Calculated properties

* Pb2HfTiO6 in P4/mmm, #123, in the Pb2HfZrO6 lattice: revPBE conduction-band effective mass 0.84 m₀
* MgCdTi2O6 in R3, #146, -1.2% uniaxial strain parallel to [1-100]: PBE (remark: doubtful) conduction-band effective mass 2.72 m₀
* ZrSn3S8, sheet: PBE conduction-band effective mass 0.37 m₀
* Li2TaNbO6 in R3, #146, biaxially strained by +0.8% in the (0001) plane: r²SCAN (remark: doubtful) conduction-band effective mass 1.31 m₀
* YSc3GaN5 in Cm, #8: PBEsol conduction-band effective mass 0.27 m₀
* Y2TaNbO8 in C2, #5, biaxially strained by -0.75% in the (100) plane: LDA (remark: doubtful) conduction-band effective mass 1.92 m₀
* Bi2Te3 in Pnma: PBE conduction-band effective mass 0.19 m₀; vs measured: Bi2Te3 (tetradymite, R-3m): electron mass 0.58 m_e (density-of-states)
* GaAlO3 in R3m, +2% biaxial strain in the (0001) plane, other dimensions held: PBEsol conduction-band effective mass 0.29 m₀
* ordered SnS1.25Se0.75 in R3m, #160, -2.25% strain along the [1-100] axis, no transverse cell relaxation: PBEsol conduction-band effective mass 0.31 m₀
* MgCdWGeO6 in R3, #146: PBEsol conduction-band effective mass 1.11 m₀
* Lu2InGaO6 in P-3m1: LDA conduction-band effective mass 0.24 m₀
* delafossite ScCuO2 in R-3m, #166, [11-20]–[1-100] shear strain: +2.25%: PBEsol+D3(BJ)-ATM (remark: doubtful) conduction-band effective mass 0.62 m₀
* MoSeTe in P-3m1: rev-vdW-DF2 conduction-band effective mass 0.58 m₀
* ScAgOS in I-4m2: PBE (remark: doubtful: the gap is so narrow that the bands may be inverted) conduction-band effective mass 0.33 m₀
* ordered Sn0.5Ge0.5Se in Pmc2_1, #26, +1% uniaxial strain parallel to [100]: LDA (remark: doubtful) conduction-band effective mass 0.20 m₀
* WMoSe2Te2 in P3m1, #156: GLLB-SC conduction-band effective mass 0.46 m₀